bare MgO(100), surface Mg atom (bonded to 4 O, and to F of the adsorbate; 0.1 Å below the adsorbate-free surface's top heavy atom) beside reacted hexafluorobutadiene (split into C4F5 (on Mg and O) and F (on Mg)), coverage 0.71 per nm² / PBEsol ΔSCF on r²SCAN+rVV10 geometries (remark: its lab check passed, but had no case like this; its calibration, in a metal, may not carry over; other products may be lower) / core-level Mg 2p3/2 binding energy (from the vacuum level of the adsorbate-free surface, calibrated to one measured line): 54.19 eV